Simulation summary

Formula; Symmetry; System; Method; Shear modulus (Hill average) [GPa]; Young's modulus (Hill average) [GPa]; Poisson's ratio (Hill average)
BeBrCl; Ima2; 1/1 SL; SevenNet-0+D3(BJ) (machine-learned potential); 7.19; 17.67; 0.229